Calculated properties

Ac2 H4 Se1 [R-3m, #166] / r²SCAN / effective mass of holes in the a–b plane: 0.49 m₀ / hole effective mass along c: 7.2 m₀
CaIrPd intermetallic [Imma, #74] / r²SCAN / Ca 3d projected DOS at the Fermi level (states/eV per Ca atom): 0.10 / Ir 5d projected DOS at the Fermi level (states/eV per Ir atom): 0.79 / Pd 4d projected DOS at the Fermi level (states/eV per Pd atom): 0.38
HfRuGa [P-62m] / r²SCAN / average interband dielectric loss factor ε″ over the 800–2500 nm band: 19
Sm2SiO4Te [Pbcm] / r²SCAN shifted to the HSE06 gap / refractive index at 589 nm for light polarized along a: 2.50 / index of refraction for b-polarized light (589 nm): 2.54 / c-axis refractive index at 589 nm: 2.45
Rb2(H6TeO6)(SO4) [P21/c] / HSE / theoretical minimum direct energy gap: 5.50 eV / theoretical band gap in the presence of spin-orbit coupling: 5.49 eV / theoretical smallest same-k valence-to-conduction gap with SOC: 5.51 eV
Sr2Cu3ZnSn4 intermetallic [P-4m2, #115] / r²SCAN / electronic DOS at the Fermi energy: 0.37 per eV per atom
thallium neodymium samarium selenide Tl2NdSmSe4 [P2/m, #10] / r²SCAN+rVV10 / number of 6s electrons per thallium atom in filled states: 1.9 / centre of gravity of the occupied Tl 6s states with respect to the top of the valence band: -4.86 eV / number of 6p electrons per thallium atom in filled states: 0.9 / number of 5d electrons per neodymium atom in filled states: 1.8 / number of 5d electrons per samarium atom in filled states: 1.8 / number of 4p electrons per selenium atom in filled states: 4.6
SrNi2S4 [P21/m] / HSE / theoretical E_gap: 1.86 eV